Calculated properties

With B3LYP-D4/C-PCM, we obtain for the intermediate in the aqueous cleavage of the Si-Si bond of SiH(SiH3)2-SiH3 (a cluster model of silicon) by HF with acetic acid (3 further explicit waters, etchant at 1 mol/L, its parts already together, associative path; at this point: adduct) a silicon–silicon separation along the bond to the leaving group of 2.468 angstrom, a new Si–F bond length of 1.943 angstrom and an angle θ between the newly formed bond and the bond to the leaving group (LG) of 175 deg. With unimolecular rate theory on ωB97M-V//PBE0-D3(BJ), we obtain for gaseous WF3 (10 Pa in 100 Pa of N2) (remark: this method missed its lab check on main-group rates; spin-orbit coupling is treated only roughly; a ground state's spin is unsure) a log₁₀ k$_{uni}$,tot (s⁻¹), upper bound for one-step decomposition at T = 100 °C of -57.3, a log₁₀ k$_{uni}$,tot (s⁻¹), upper bound for one-step decomposition at T = 200 °C of -42.4, a log₁₀ k$_{uni}$,tot (s⁻¹), upper bound for one-step decomposition at T = 300 °C of -32.8 and a log₁₀ k$_{uni}$,tot (s⁻¹), upper bound for one-step decomposition at T = 400 °C of -26.1. Calculations on a Si atom (in Cl2Si; bonded to 2 Cl, and to 2 Si of the surface) of reacted SiCl2 (inserted into a surface Si-Si bond) on Si(100)-(2×1), with one H on each dimer atom (coverage 0.85 per nm²) with r2SCAN ΔSCF on r2SCAN+rVV10 geometries (remark: its lab check passed, but had no case like this; other products may be lower) yield a Si 2p3/2 BE (vs. E$_{vac}$ of the adsorbate-free surface, one-point calibration to experiment) of 105.72 eV, a binding energy offset of the silicon 2p3/2 photoemission peak from the substrate's own peak of 1.87 eV, an initial-state Si 2p3/2 chemical shift referenced to the substrate signal of 1.37 eV and a final-state (screening) contribution to the Si 2p3/2 binding energy shift from the substrate line of 0.50 eV. With r2SCAN-D4//ωB97X-D3(BJ), we obtain for the gas-phase EI fragmentation pathway CF$_2$ClBr + e⁻ → CF$_2$Cl + Br⁺ + 2e⁻ a reaction threshold energy from thermochemistry at 0 K of 14.47 eV.